Calculations on an O atom (bonded to 1 In and 2 Zn; 3.29 Å from the defect) at an O vacancy holding two H (charge 0; as two H on metals; the missing O was bonded to 2 In and 1 Ga; nearest metals Ga at 1.9 Å, In at 2.3 Å, In at 2.3 Å, In at 3.5 Å and Zn at 4.0 Å) in reduced-density amorphous InGaZnO4 (ρ = 4.75 g cm⁻³) with HSE06 on r2SCAN geometries (remark: such values missed their lab check; a learned potential made the glass) yield a quadrupole coupling C_Q of ¹⁷O of 3.10 MHz.